{"compound": "Ag2Pt4Se5S", "space_group": "No. 8", "method": "DFT (PBEsol)", "formation energy [eV atom⁻¹]": -0.3}
{"compound": "Cu2PtCo(1 0 0) surface", "space_group": "No. 139", "system": "d_slab = 7.3 Å", "method": "r2SCAN meta-GGA", "density of states N(E) averaged over approximately E_F ± 0.2 eV [states/eV per atom]": 0.510, "spin polarization P close to the Fermi level [%]": -34.73, "highest spin moment of any atom [μB]": 2.088}
{"compound": "Al3PdRh2Zr3", "space_group": "No. 157", "method": "r2SCAN meta-GGA", "unit-cell edge length a [Å]": 7.236, "unit-cell parameter c [Å]": 3.435}
{"compound": "Sn4In3AgBa2", "space_group": "No. 21", "system": "Ga_{Sn} (site 1 of 3), site fraction 1/12", "method": "HSE06 hybrid DFT", "density of states N(E) averaged over approximately E_F ± 0.4 eV [states/eV per atom]": 0.283}
{"compound": "RuCaB", "space_group": "No. 129", "method": "r2SCAN+SOC", "density of states N(E) averaged over approximately E_F ± 0.2 eV [states/eV per atom]": 0.523}
{"compound": "YHf11In16", "space_group": "Cmmm", "method": "r2SCAN meta-GGA", "density of states N(E) averaged over approximately E_F ± 0.4 eV [states/eV per atom]": 0.599}
{"compound": "AlB2AsPSb", "space_group": "No. 8", "method": "HSE06 hybrid DFT", "bulk modulus K [GPa]": 105}
{"compound": "Sn2Hf3S5Se5", "space_group": "No. 156", "system": "Cr_{Sn} (site 2 of 2), site fraction 1/6", "method": "PET-OMat-S (machine-learned potential)", "remark": "doubtful: it includes the strain energy of another functional's geometry", "substitution energy [eV]": -0.2}
{"compound": "ZrHf4C2N3(1 0 0) surface", "space_group": "No. 12", "system": "d_slab = 14.0 Å", "method": "HSE06 hybrid DFT", "remark": "doubtful: it includes the strain energy of another functional's geometry", "surface formation energy [J/m²]": 2.9}
{"compound": "GaIrRuCr", "system": "(110)-oriented slab, thickness ~10 Å, Mo replacing the outermost Cr atoms", "method": "optB88-vdW", "density of states N(E) averaged over approximately E_F ± 0.2 eV [states/eV per atom]": 0.640, "spin polarization P close to the Fermi level [%]": 29.25, "highest spin moment of any atom [μB]": 2.265}
{"compound": "ZnPbSe2", "space_group": "No. 186", "system": "isolated sheet, number of layers: 1", "method": "rev-vdW-DF2", "formation energy [eV atom⁻¹]": -0.3}
{"compound": "Rb2TeO2F4", "space_group": "I4/m", "method": "HSE06 hybrid DFT", "cell volume per atom [A^3/atom]": 20}
{"compound": "NbCaB4", "space_group": "No. 191", "method": "r2SCAN meta-GGA", "formation energy [eV atom⁻¹]": -0.6}
{"compound": "ReWMo3S9Te", "space_group": "No. 8", "method": "rVV10", "cell volume per atom [A^3/atom]": 19}
{"compound": "U2Ni2Sn", "space_group": "P4/mbm", "system": "(100) surface, 6.7 Å film", "method": "r2SCAN meta-GGA", "remark": "doubtful: this method may have relaxed the cell to another structure than the given one", "density of states N(E) averaged over approximately E_F ± 0.2 eV [states/eV per atom]": 1.149, "spin polarization P close to the Fermi level [%]": 38.75, "highest spin moment of any atom [μB]": 2.463}
{"compound": "Zn3Cd2SSe4(1 0 0) surface", "space_group": "No. 5", "system": "d_slab = 4.6 Å", "method": "r2SCAN+D4", "electron affinity [eV]": 4.4}